Computed values

compound; symmetry; system; method; remark; kink energy [meV]; estimated mean kink–kink distance for noninteracting thermal kinks at T = 25 °C [nm]; estimated mean kink–kink distance for noninteracting thermal kinks at T = 200 °C [nm]; estimated mean kink–kink distance for noninteracting thermal kinks at T = 400 °C [nm]
cubic Al; Fm3̄m, cubic; kink in a densely packed, square-faceted step of type A on the (111) facet, using the kinked (659) surface without reconstruction, kink separation 9.9 Å, terraces of width 9.4 Å; LDA on rescaled PBEsol geometries; "the same calculation in r2SCAN+rVV10 missed its lab check; not converged with the slab's thickness or the k-mesh"; 92; 5.3; 1.6; 0.97